| formula | case | functional | remark | quadrupole coupling C_Q of ¹⁷O [MHz] |
|---|---|---|---|---|
| InGaZnO4 in the amorphous phase | O atom (bonded to 1 Ga and 2 Zn; to 1 In, 1 Ga and 2 Zn without the defect; 3.53 Å from the defect) at interstitial H (charge -1; as H on metal; nearest metals In at 1.8 Å, In at 2.0 Å, Ga at 2.7 Å, Zn at 2.7 Å and Zn at 3.0 Å) | LAK on r2SCAN geometries | such values missed their lab check; a learned potential made the glass; usually not the lowest form at this charge; includes a lasting rearrangement of the glass; the sign means little, as η is near 1 | -3.35 |